{"compound": "alpha-quartz silica", "system": "F dopant on an O site complexed with a P dopant on a Si site, charge -1, spin 1/2, about C1 symmetry, nucleus: O with 1 Si at 1.60 Å and 1 P at 1.74 Å, 1.74 Å from the atom with the most spin", "method": "hybrid DFT (HSE06)", "remark": "this charge is never the stable one", "oxygen-17 hyperfine interaction tensor eigenvalue closest to zero [MHz]": -115, "¹⁷O HFC principal value A_ii (second largest in magnitude) [MHz]": -117, "oxygen-17 hyperfine interaction tensor eigenvalue farthest from zero [MHz]": -171, "core spin-polarisation contribution to A_iso(¹⁷O) [MHz]": 12.9}
{"compound": "monoclinic hafnia", "system": "W interstitial defect, charge -1, spin 1/2, about C1 symmetry, nucleus: O with 1 W at 2.11 Å and 3 Hf at 2.11 to 2.17 Å, 2.11 Å from the atom with the most spin", "method": "hybrid DFT (HSE06)", "oxygen-17 hyperfine interaction tensor eigenvalue closest to zero [MHz]": 1.63, "¹⁷O HFC principal value A_ii (second largest in magnitude) [MHz]": 5.51, "oxygen-17 hyperfine interaction tensor eigenvalue farthest from zero [MHz]": -15.4, "core spin-polarisation contribution to A_iso(¹⁷O) [MHz]": 3.22}